DFT results

| Compound | Space group | Case | Method | Remark | Diffusion activation energy at constant vacancy concentration [eV] |
|---|---|---|---|---|---|
| NiSi | Pnma, orthorhombic | vacancy-assisted Li migration, on Si's site, paired with a vacancy of Si, axes b < a < c | optB86b-vdW on r2SCAN geometries | the same calculation in r2SCAN missed its lab check | 1.26 |